Simulation summary

When the gas-phase dissociation norbornadiene⁺ → C7H7⁺ (SMILES C1=CC2C=C[C]1C2) + H (parent molecule: bicyclo[2.2.1]hepta-2,5-diene) is calculated with ωB97M-V//ωB97X-D3(BJ) (remark: not checked against measurements), the dissociation energy at 0 K is 3.68 eV.
We ran HSE06 on r2SCAN geometries on an H atom (neighbours Zn at 1.71 Å (which has 3 O), Ga at 1.86 Å (4 O), Zn at 2.02 Å (4 O); nearest O at 2.44 and 2.57 Å) at an O vacancy holding one H (charge +1; as H on metal; the missing O was bonded to 1 Ga and 2 Zn; nearest metals Zn at 1.9 Å, Zn at 2.1 Å, Ga at 2.1 Å, Zn at 2.8 Å and In at 3.3 Å) in InGaZnO$_{4}$ (amorphous) (remark: such values missed their lab check, which had only other elements; a learned potential made the glass; includes a lasting rearrangement of the glass; the sign means little, as η is near 1) and found that its quadrupole coupling C_Q of ²H is 0.043 MHz and its field-gradient asymmetry η is 0.97.
When a pseudomorphic Hf film on the bare MgO(100) surface is calculated with rev-vdW-DF2 (remark: the same calculation in r2SCAN+rVV10 missed its lab check on wetting), the energy per atom to add monolayer 1 from the unstrained bulk metal (negative if it wets) is 1.50 eV, the energy per atom to add monolayer 2 from the unstrained bulk metal is -0.29 eV, the energy per atom to add monolayer 3 from the unstrained bulk metal is 0.12 eV, the change in surface energy from the first monolayer, against the bulk metal is 2.72 J/m² and the binding energy per atom of the first monolayer against free atoms (positive if bound) is 4.98 eV.
When decomposition of adsorbed CH$_{3}$C(C)CHCCH$_{2}$ to adsorbed CH$_{3}$C(C)CH and adsorbed CH$_{2}$C on the Ru(0001) surface is calculated with harmonic transition-state theory on rev-vdW-DF2 (remark: this method missed its lab check on barriers), the log10 of the forward rate constant in s⁻¹ (200 °C) is 6.3, the log10 of the forward rate constant in s⁻¹ (300 °C) is 7.5, the log10 of the forward rate constant in s⁻¹ (400 °C) is 8.4 and the log10 of the backward rate constant in s⁻¹ (300 °C, per site at unit coverages) is 5.4.
When the homogeneous gas reaction in which In(CH$_{3}$)$_{3}$ and SiH$_{2}$Cl$_{2}$ swap ligands to yield In(CH$_{3}$)$_{2}$Cl and SiH$_{2}$ClCH$_{3}$ is calculated with r2SCAN-D4//ωB97X-D3(BJ) (remark: not checked against measurements), the activation enthalpy at 298 K (from separated reactants, singlet path) is 60.5 kJ/mol.
We ran HISS on a vacancy of C next to a vacancy of Si in 4H-SiC (P63mc) (on the quasi-cubic site of C and the quasi-cubic site of Si, net spin 1 μB at charge -1 and 0 μB at charge -2, in a metastable form at charge -2) (remark: this method missed its lab check) and found that its transition level above valence band (-1/-2) is 2.74 eV and its transition level below conduction band (-1/-2) is 0.94 eV.
We ran r2SCAN+rVV10 on a bilayer of H-MoSTe (Te-Mo-S from the bottom) on WSe2 with its upper layer shifted 1/6 of the cell's long diagonal from AbA AcA stacking (sites lettered from the bottom, anions in capitals, strained to a common lattice, AbA BaB is at 1/3) (remark: not checked against measurements) and found that its energy relative to AbA BaB stacking is 48.01 meV per unit cell, its interlayer spacing between the facing atomic planes is 3.787 Å and its electrostatic potential step (vacuum above minus below) is -1466.8 mV.
When (CH$_{3}$)$_{3}$CNH$_{2}$ surface species on a Mo$_{5}$Si$_{3}$(110) slab with silicon termination is calculated with RPBE//rev-vdW-DF2 (remark: the same calculation in rev-vdW-DF2 missed its lab check), the adsorption energy (negative if bound) is -0.05 eV and the formation energy (against CH4(g), NH3(g) and H2(g)) is 3.27 eV.
When polar orthorhombic (Pca21) ZrO2 with Mg on 3.12% of the cation sites and compensating vacancies on 1.56% of the O sites ((001) film at +1% biaxial strain, one quasi-random Zr31MgO63 cell, uniform polarization reversal with the polar and spacer layers swapping roles) is calculated with r2SCAN+rVV10 (remark: not checked against measurements), the energy of the reversed state relative to the start, with the dopants left in place is 15.4 meV per formula unit and the spontaneous polarization (half the charge switched along c) is 46.2 μC/cm².
When an O monovacancy (V$_{\mathrm{O}}$) in rhombohedral lanthanum aluminate (ground-state structure at each charge state q) is calculated with DFT-r2SCAN (remark: rough, as the host's stress is far from linear; not checked against measurements), the lowest principal value of the elastic dipole (positive if it expands the crystal) (charge +2, Fermi level at the valence band top) is -0.8 eV, the middle principal value of the elastic dipole (positive if it expands the crystal) (charge +2, Fermi level at the valence band top) is -0.1 eV and the highest principal value of the elastic dipole (positive if it expands the crystal) (charge +2, Fermi level at the valence band top) is 2.0 eV.
When Mn on Ga's site in wurtzite GaN (P63mc) (charge +2, spin 1, about C3v symmetry, nucleus: Mn with 4 N at 1.81 Å, part of the defect and with the most spin) is calculated with DD-PBE0 on HSE06 geometries (remark: transition-metal guests' couplings missed their lab check; the orbital term is left out, and may be large), the isotropic ⁵⁵Mn hyperfine coupling a is -77.5 MHz and the axial ⁵⁵Mn hyperfine coupling b (A∥ = a + 2b) is 2.58 MHz.
We ran DFT-r2SCAN on InGaZnO4 (R3m) with F on 6.25% of the O sites (3.1×10²¹ cm⁻³) (crystal with Ga and Zn in separate layers, periodic array of neutral dopants, site beside 1 Ga and 3 Zn, at the undoped r2SCAN lattice, site symmetry 3m) (remark: not checked against measurements; another form is close in energy, and other methods may prefer it) and found that its mean nearest-neighbor distance of F is 2.142 Å, its shortest nearest-neighbor distance of F is 2.072 Å, its longest nearest-neighbor distance of F is 2.353 Å, its displacement of F from the lattice site is 0.19 Å, its mean nearest-neighbor distance of the replaced atom in the undoped host is 1.988 Å and its mean linear lattice strain if the cell were freed is 0.683 %.
When the reaction Si-O + H2 → Si-H + H-O of one molecule with one Si-O bond in Si$_{22}$C$_{22}$O$_{33}$H$_{66}$ supercell representing low-k OSG (SiCOH) with one terminal methyl per Si (at one 1.63 Å bond picked for a low product, with the attacked Si bonded to 3 O and 1 C, and the leaving O to 2 Si at an angle of 135° to the bond, in the product) is calculated with r2SCAN+rVV10 (remark: the glass is a bond-switching model), the distance from the attacked Si to the leaving O is 3.66 Å, the distance from the attacked Si to the molecule's attacking H is 1.48 Å, the distance from the molecule's attacking H to the transferred H is 3.01 Å and the distance from the leaving O to the transferred H is 0.97 Å.
We ran r2SCAN + defect scattering theory on S on Ni's site in NiSi (Pnma) (remark: not checked against measurements) and found that its residual resistivity in the dilute limit (averaged over directions) is 29.2 μΩ cm per at.%, its residual resistivity in the dilute limit (along a) is 22.2 μΩ cm per at.%, its residual resistivity in the dilute limit (along b) is 25.7 μΩ cm per at.% and its residual resistivity in the dilute limit (along c) is 39.5 μΩ cm per at.%.
We ran HSE06 on r2SCAN geometries on an O atom (bonded to 3 In and 1 Ga at 2.06 to 2.31 Å) in amorphous In-Ga-Zn oxide (In:Ga:Zn = 2:2:1) (defect-free, quenched sample 5) (remark: such values missed their lab check; a learned potential made the glass) and found that its quadrupole coupling C_Q of ¹⁷O is 1.69 MHz.
When an O atom (bonded to 1 In and 3 Zn; 2.90 Å from the defect) at an O vacancy holding one H (charge -1; as H on metal; the missing O was bonded to 1 In and 3 Zn; nearest metals Zn at 1.6 Å, Zn at 1.8 Å, In at 2.0 Å, Zn at 2.2 Å and Zn at 3.1 Å) in amorphous 5:1:6 indium-gallium-zinc oxide is calculated with DFT-r2SCAN (remark: not checked against measurements; a learned potential made the glass; it may ionize in a larger cell; metals trap two of the electrons, and in HSE06 such forms are almost never as stable as charge +1; without the cell's charged background, about 0.2 eV higher per unit of positive charge; with the core hole its sign may differ), the initial-state O 1s binding-energy shift (relative to its element's mean in the defect-free film) is -0.48 eV and the initial-state O 1s binding-energy shift (relative to the same atom without the defect) is 0.19 eV.
We ran DFT-HSE06 on Hf-for-W substitution in a freestanding 2H-phase WS$_{2}$ monolayer (remark: such sites, shapes and spins missed their lab check) and found that its Bader charge of the Hf atom (charge -1) is 1.96 e, its net spin moment (charge -2) is 0.0 μB, its distance from the Hf atom to its nearest neighbour, S (charge -2) is 2.49 Å and its Bader charge of the Hf atom (charge -2) is 1.95 e.
We ran DFT-r2SCAN on a Ga atom (bonded to 5 O; to 4 O without the defect; 3.25 Å from the defect) at an O vacancy holding one H (charge -1; as H on metal; the missing O was bonded to 2 In and 2 Zn; nearest metals In at 1.3 Å, In at 1.7 Å, In at 2.8 Å, Zn at 3.8 Å and Ga at 3.8 Å) in amorphous 3:1:2 indium-gallium-zinc oxide (remark: not checked against measurements; a learned potential made the glass; metals trap two of the electrons, and in HSE06 such forms are almost never as stable as charge +1; without the cell's charged background, about 0.2 eV higher per unit of positive charge; with the core hole its sign may differ) and found that its initial-state Ga 1s binding-energy shift (relative to its element's mean in the defect-free film) is -0.03 eV and its initial-state Ga 1s binding-energy shift (relative to the same atom without the defect) is -0.24 eV.
When near-interface oxygen vacancy in a-SiO$_{2}$/a-InGaZnO$_{4}$, structural model 2 (0.5 Å into the amorphous SiO2 from interface 2, total charge +2, reaction: H in the O vacancy + H on a nearby anion → the vacancy + H2) is calculated with r2SCAN + harmonic transition-state theory (remark: one path at one site in one model; the reactants have a lower arrangement; only H's modes are counted; no tunnelling; not checked against measurements), the kinetic isotope effect on the forward rate, hydrogen over deuterium (at 125 °C) is 2.9 and the kinetic isotope effect on the forward rate, hydrogen over deuterium (at 400 °C) is 2.0.
We ran ωB97M-V//ωB97X-D3(BJ) on the gas-phase dissociative electron attachment e⁻ + CrBr3 → CrBr2⁻ + Br (remark: not checked against measurements) and found that its thermochemical threshold energy at 0 K is -0.69 eV.
We ran DFT-r2SCAN on slip on (110) with slip vector [001] in FeAl (iron monoaluminide) (Pm$\bar{3}$m) and found that its slip vector length is 2.844 Å.
We ran HSE06 (relaxed in HSE06) on F on O's site in amorphous In-Ga oxide (In:Ga = 1:5) (at an O site originally bonded to Ga at 1.85 Å, Ga at 1.85 Å, Ga at 1.89 Å) (remark: a learned potential made the glass; not checked against measurements; one site in one model; the ion has left its site, so it's more like an interstitial near a neutral vacancy) and found that its transition level below conduction band (+1/-1) is -0.30 eV.
We ran PBEsol ΔSCF on r2SCAN+rVV10 geometries on a Cl atom (in Cl4H2NSi2; bonded to Si; Cl-Si 2.09 Å) of the adsorbed product of the step N-Si(SiCl3)Cl2* + NH3 → N-Si(SiCl3)Cl(NH2)* + HCl (earlier: Si2Cl6 binds at N-H and loses Cl as HCl; SiCl3 = trichlorosilyl) on β-Si3N4(0001) with 6.0 NH2 and 6.0 NH per nm² (coverage 0.67 per nm²) (remark: not checked against measurements; the product may have lower forms) and found that its core-level Cl 2p3/2 binding-energy shift (relative to Cl bonded to Si in gaseous Si2Cl6) is -2.69 eV.
We ran r2SCAN on r2SCAN+rVV10 geometries on a surface P atom (bonded to In, and to 3 O of the adsorbate; 1.9 Å below the adsorbate-free surface's top heavy atom) beside reacted O3 (split into 3 × O (on In and P)) on bare InP(110) (coverage 0.68 per nm²) (remark: other products may be lower) and found that its Bader charge of P (ground state) is 2.56 e and its Bader charge of P (with the core hole, counting its charge) is 2.36 e.